Calculated properties

When hydroxylated bixbyite Y2O3(111) (3.1 bridging OH/nm²) after adsorption of 0.5 HCl/nm² (periodic surface cell, 1.94 nm² in area) is calculated with RPBE//r²SCAN+rVV10, the vacuum-level shift ΔE_vac from the unmodified surface, with the slab-interior potential as reference is 0.30 eV. When H diffusion along the coincidence interface of Ir(111) with N-terminated WC-type TaN(0001) (matched at 16:13 surface cells, rotated by 13.9°, TaN strained by 2.7% and 2.7%) is calculated with DFT-PBEsol (remark: the same calculation in r2SCAN missed its lab check; an idealized interface), the ΔE_sub of H relative to the most stable H state there is 0.00 eV and the energy of the H interstitial relative to the lowest-energy H configuration there is 0.09 eV. We ran DFT-PBEsol on the band of the Hf-O stretch of OH bonded to three Hf (one mode per cell) at the reacting site after the step O-H* + HfCl4 → O-HfCl3* + HCl on hydroxylated m-HfO2(001) with 7.6 bridging OH/nm² (computational cell 1.1 nm² in area) (remark: the product may have lower forms) and found that its average interatomic distance in the bonds that stretch is 2.154 Å. We ran rev-vdW-DF2 on HI(ads) on CH2CHCH2-precovered Ru(0001) with a CH2CHCH2 areal density of 2.9 × 10^14 cm⁻² (slab area 1.02 × 10⁻¹⁴ cm² per cell) and found that its Bader net charge Q_ads is -0.07 e, its work function change upon adsorption, ΔΦ is -0.01 eV and its highest-frequency harmonic mode of the adsorbate is 1268 cm⁻¹. When cyclo[CCH2CHCHCCHCHCH](ads) on Rh(100) is calculated with rev-vdW-DF2, the shortest C–Rh bond length between adsorbate and surface is 1.99 Å and the length of the longest C-C bond within the adsorbed species is 1.53 Å. We ran r²SCAN on HSE06 geometries on the Cu-Ge pair (Cu_i–Ge_Si) in silicon (Si) (charge 0, spin 1/2, about C2v symmetry, nucleus: Si with 4 Si at 2.35 to 2.39 Å and 1 Cu at 2.42 Å, 2.42 Å from the atom with the most spin, mean of 2 alike) (remark: probably depends on the cell's size; the isotropic part lacks core polarization) and found that its isotropic HFCC of ²⁹Si is -28.9 MHz and its A_dip(²⁹Si) (A∥ = A_iso + 2A_dip) is 0.51 MHz. When the gas-phase reaction Co(Me-amd)2 → Co(CH3NC(CH3)N)(Me-amd) + CH3 (Me-amd: N,N'-dimethylacetamidinate) is calculated with a collision-limit estimate on ωB97M(2)//PBE0-D3(BJ) with Lindemann falloff (remark: not checked against measurements; a ground state's spin is unsure), the log k upper limit (base 10, k in s⁻¹) at 300 °C and 100 Pa N2 is -6.9. We ran DFT (r2SCAN) on an O vacancy near the interface of nitrided SiO2 on 4H-SiC(11-20) (a-SiO2 side, 2.0 Å from interface 1, site with 2 Si nearest neighbors) (remark: one site in one model; shallow levels aren't counted) and found that its stable charge state across the 4H-SiC band gap is 0.00 e. When polar orthorhombic (Pca21) ZrO2 with La on 12.5% of the cation sites and W on 6.25% of the cation sites (stress-free, one quasi-random Zr26La4W2O64 cell, single domain, axis 1 the long one and 3 along the polarization as counted from fluorite) is calculated with DFT-PBEsol (remark: not checked against measurements), the piezoelectric strain constant d33 is -4.3 pm/V, the piezoelectric strain constant d31 is -4.9 pm/V, the piezoelectric strain constant d32 is -0.4 pm/V, the piezoelectric strain constant d15 is -3.1 pm/V, the piezoelectric strain constant d24 is 10.5 pm/V and the effective piezoelectric coefficient d33,f of a clamped film along c is -5.93 pm/V. When Ru diffusion along the Σ5 twist grain boundary on the (001) plane of fcc Ir is calculated with RPBE (remark: the same calculation in r2SCAN missed its lab check; not relaxed in its magnetic state), the minimum activation energy over directions, referenced to bulk diffusion is -1.71 eV and the lowest grain-boundary diffusion activation energy relative to bulk, including the segregation energy is -1.75 eV. We ran HSE06 on r²SCAN geometries on an In atom (bonded to 5 O; 2.71 Å from the defect) at interstitial H (charge -1; as H on metal; nearest metals Zn at 1.6 Å, In at 2.0 Å, In at 2.7 Å, Ga at 3.1 Å and In at 3.4 Å) in amorphous In-Ga-Zn oxide (In:Ga:Zn = 3:1:1) (remark: such values missed their lab check, which had only other elements; a learned potential made the glass; usually not the lowest form at this charge) and found that its ¹¹⁵In NQCC (C_Q) is 298 MHz. We ran RPBE on rescaled r²SCAN geometries on interstitial C in NiSi in Pnma (under 1 bar each of CH4 and H2, if no compound forms) (remark: not checked against measurements) and found that its log₁₀ solubility of C (C/host atomic ratio) at 100 °C is -49.6, its log₁₀ solubility of C (C/host atomic ratio) at 400 °C is -25.2 and its log₁₀ solubility of C (C/host atomic ratio) at 800 °C is -13.6. We ran r²SCAN+rVV10 on C2H6* on rutile TiO2(110) chlorinated with 2.6 on-top and 2.6 bridging Cl per nm² (molecular adsorbate, areal density 0.87 nm⁻²) and found that its deformation energy of the substrate is 0.03 eV, its E_def(adsorbate) is 0.03 eV, its interaction energy of the deformed adsorbate and surface is -0.56 eV and its adsorption energy contribution from nonlocal vdW correlation is -0.29 eV. When the reaction AlCpI2* → AlCpI* + I* on Al-terminated Ni2Al3(10-11) is calculated with harmonic transition-state theory on RPBE//rev-vdW-DF2 (remark: an adsorbate's ring lies on the surface, and has nearly left its metal), the 200 °C forward rate constant, log10(k/s⁻¹) is 11.9, the 300 °C forward rate constant, log10(k/s⁻¹) is 12.1 and the 400 °C forward rate constant, log10(k/s⁻¹) is 12.2. When the recoil ejection of Zr from the surface of hydroxylated monoclinic ZrO2(-111), with 4.5 bridging OH per nm² (kick along the outward normal to the Zr atom, which has 6 Zr-O bonds to the surface and lies 2.05 Å below the highest atom, 1.33 nm² cell at 0 K) is calculated with r²SCAN molecular dynamics (remark: not checked against measurements; may be off, as the trajectory didn't conserve energy well; the free atom's calculated spin isn't the real one's; a weaker kick sends it skimming sideways, and might free it in the end; from the kinematics of one elastic head-on hit from behind, so not a sputtering threshold), the minimum He projectile energy E_min for the threshold recoil is 137 eV, the minimum Ne projectile energy E_min for the threshold recoil is 37.1 eV, the minimum Ar projectile energy E_min for the threshold recoil is 26.0 eV, the minimum Kr projectile energy E_min for the threshold recoil is 22.0 eV, the minimum Xe projectile energy E_min for the threshold recoil is 22.7 eV and the threshold incident electron energy Eth for knock-on ejection is 582 keV. When initially bare rutile SnO2(110), after adsorbing 1.6 HF per nm² (1.29 nm² cell) is calculated with rev-vdW-DF2//r²SCAN+rVV10 (remark: sensitive to the slab's thickness), the vacuum-level shift ΔE_vac from the unmodified surface, with the slab-interior potential as reference is 0.07 eV.